DFT results

## InAgCdMgS4 (space group Cm, monoclinic)
HSE results
mixing energy relative to Mg2AgInS4 and Cd2AgInS4 in the Cm structure: -0.606 meV atom⁻¹